W [Pm-3n], hydrogen interstitial defect, alternative low-energy site, H coordinated by 4 W, 1.79 Å from the nearest ideal W position; RPBE on rescaled r²SCAN geometries (remark: not checked against measurements); energy above the r2SCAN ground-state configuration (H coordinated by 4 W, ZPE not included) 0.22 eV
AuAl2 [Fm-3m], interstitial H, another low site, H next to 1 Au and 2 Al, 1.56 Å from the nearest ideal Al site; r²SCAN (remark: not checked against measurements); ZPE-uncorrected site energy measured from the r2SCAN-preferred hydrogen site (coordination of 1 Au and 2 Al) 0.00 eV
Al3Sc [Pm-3m], interstitial H, another low site, H next to 6 Al, 2.04 Å from the nearest ideal Al site; r²SCAN (remark: not checked against measurements); ZPE-uncorrected site energy measured from the r2SCAN-preferred hydrogen site (coordination of 2 Al and 2 Sc) 0.31 eV
TiSi2 [Cmcm], hydrogen interstitial defect, additional low-energy H_i geometry, neighbours Si ×2 and Ti ×3, nearest pristine-lattice Si site at 1.77 Å; r²SCAN (remark: not checked against measurements); ZPE-uncorrected site energy measured from the r2SCAN-preferred hydrogen site (coordination of 2 Si and 2 Ti) 0.11 eV
AlIr [Pm-3m], nitrogen interstitial defect, another low-energy site, N coordinated by 4 Al and 2 Ir, 1.50 Å from the closest ideal Ir lattice site; r²SCAN (remark: not checked against measurements; the real crystal is probably full of vacancies, unlike this ideal one); ZPE-uncorrected site energy measured from the r2SCAN-preferred nitrogen site (coordination of 4 Al and 2 Ir) 0.01 eV
Ni [Fm-3m], interstitial H, ferromagnetic, another low site, H next to 4 Ni, 1.54 Å from the nearest ideal Ni site; r²SCAN on rescaled RPBE geometries (remark: not checked against measurements; this functional tends to overestimate metals' moments); relative energy (above RPBE's most stable site, which has H next to 6 Ni; without zero-point energy) 0.22 eV
VSi2 [P6222], hydrogen interstitial defect, another low-energy site, H coordinated by 2 V and 2 Si, 1.62 Å from the closest ideal Si lattice site; RPBE on rescaled r²SCAN geometries (remark: not checked against measurements); ZPE-uncorrected site energy measured from the r2SCAN-preferred hydrogen site (coordination of 2 V and 2 Si) 0.20 eV
TaN [P-6m2], boron interstitial defect, alternative low-energy site, B coordinated by 3 N, 1.70 Å from the nearest ideal N position; r²SCAN+rVV10 on rescaled r²SCAN geometries (remark: not checked against measurements); relative energy (above r2SCAN's most stable site, which has B next to 1 N, host N displaced off the lattice sites; without zero-point energy) -0.04 eV
Pd2Si [P-62m], interstitial H, another low site, H next to 3 Pd and 1 Si, 1.66 Å from the nearest ideal Pd site; PBEsol on rescaled r²SCAN geometries (remark: not checked against measurements); energy above the r2SCAN ground-state configuration (H coordinated by 4 Pd, ZPE not included) 0.04 eV
IrSi [Pnma], hydrogen interstitial defect, additional low-energy H_i geometry, neighbours Ir ×3 and Si ×2, nearest pristine-lattice Ir site at 1.75 Å; r²SCAN (remark: not checked against measurements); ZPE-uncorrected site energy measured from the r2SCAN-preferred hydrogen site (coordination of 2 Ir and 2 Si) 0.03 eV
Ta2N [P-31m], hydrogen interstitial defect, additional low-energy H_i geometry, neighbours Ta ×6 and N ×2, nearest pristine-lattice Ta site at 2.14 Å; r²SCAN+rVV10 on rescaled r²SCAN geometries (remark: not checked against measurements); ZPE-uncorrected site energy measured from the r2SCAN-preferred hydrogen site (coordination of 6 Ta and 2 N) 0.05 eV
AlRh [Pm-3m], nitrogen interstitial defect, additional low-energy N_i geometry, neighbours Al ×2 and Rh ×4, nearest pristine-lattice Al site at 1.49 Å; r²SCAN+rVV10 on rescaled r²SCAN geometries (remark: not checked against measurements); ZPE-uncorrected site energy measured from the r2SCAN-preferred nitrogen site (coordination of 2 Rh and 4 Al) 0.04 eV
AlNi [Pm-3m], nitrogen interstitial defect, additional low-energy N_i geometry, neighbours Al ×2 and Ni ×4, nearest pristine-lattice Al site at 1.43 Å; r²SCAN+rVV10 on rescaled r²SCAN geometries (remark: not checked against measurements); ZPE-uncorrected site energy measured from the r2SCAN-preferred nitrogen site (coordination of 2 Ni and 4 Al) 0.10 eV
Pd [Fm-3m], interstitial N, another low site, N next to 6 Pd, 1.96 Å from the nearest ideal Pd site; PBEsol on rescaled r²SCAN geometries (remark: not checked against measurements; run without spin, though r2SCAN would give the crystal moments); energy above the r2SCAN ground-state configuration (N coordinated by 4 Pd, ZPE not included) -0.16 eV